Simulation summary

Task: estimate the LAK on r2SCAN geometries result for an O atom (bonded to 1 In and 3 Zn; 3.36 Å from the defect) at an O vacancy (charge +2; the missing O was bonded to 2 In and 2 Zn; nearest metals Zn at 2.2 Å, In at 2.4 Å, In at 2.4 Å, Ga at 3.0 Å and Zn at 3.5 Å) in glassy InGaZnO4 (remark: such values missed their lab check; a learned potential made the glass; includes a lasting rearrangement of the glass).
Answer: nuclear quadrupole coupling constant C_Q of ¹⁷O 3.82 MHz